Calculated properties

Q: What does MGGAC give for ordered PuAs0.75P0.25 in Pm-3m, #221 ((001) in-plane biaxial strain of +1.5%, no out-of-plane cell relaxation)?
A: The density of states within about 0.2 eV of the Fermi level is 1.048 states/eV per atom, the spin polarisation near the Fermi level is 86.38 % and the largest spin moment on one atom is 4.919 μB.

Task: estimate the SOGGA11 result for Co7 Ni3 in C2/m, #12.
Answer: density of states within about 0.2 eV of the Fermi level 1.142 states/eV per atom, spin polarisation near the Fermi level -69.26 % and largest spin moment on one atom 1.614 μB

Task: estimate the r²SCAN result for Ca1 In6 Sc1 in P4/mmm, #123.
Answer: density of states within about 0.2 eV of the Fermi level 0.499 states/eV per atom

Task: estimate the DFT-LDA result for Lu1 Si2 Y1 in Amm2, #38.
Answer: density of states within about 0.2 eV of the Fermi level 0.515 states/eV per atom and mean Fermi velocity 4.515 10⁵ m/s

Task: estimate the DFT-LDA result for As3 Ba2 Pd4 Sb1 in P-4m2, #115.
Answer: density of states within about 0.2 eV of the Fermi level 0.590 states/eV per atom

Task: estimate the rev-vdW-DF2 result for Mo1 Re1 S4 in P-6m2, #187 (with the lattice vectors of MoReSe4).
Answer: density of states within about 0.2 eV of the Fermi level 0.472 states/eV per atom

Q: What does HSE give for Cu2 Ti1 in Cmcm, #63 (uniaxial strain ε = +0.75% along [001])?
A: The density of states within about 0.2 eV of the Fermi level is 0.185 states/eV per atom, the energy relative to the unstrained cell is 0.468 meV/atom and the uniaxial stress, positive in tension is 1.556 GPa.

Q: What does r2SCAN+SOC give for Al4 Au3 Ge1 La2 in P-4m2, #115?
A: The density of states within about 0.2 eV of the Fermi level is 0.358 states/eV per atom.

Task: estimate the v2-sregTM result for Al3 Cu1 Pt1 in I4mm, #107.
Answer: density of states within about 0.2 eV of the Fermi level 0.252 states/eV per atom

Q: What does v2-sregTM give for Al3 Co1 W2 in R-3m, #166?
A: The density of states within about 0.2 eV of the Fermi level is 0.301 states/eV per atom.

Q: What does DFT-LDA give for Co8 Ir1 in I4/mmm, #139?
A: The density of states within about 0.2 eV of the Fermi level is 1.481 states/eV per atom, the spin polarisation near the Fermi level is -26.76 % and the largest spin moment on one atom is 1.497 μB.

Task: estimate the AM05 result for O2 Pd1 Zn1 in R-3m, #166.
Answer: density of states within about 0.2 eV of the Fermi level 0.675 states/eV per atom and mean Fermi velocity 3.751 10⁵ m/s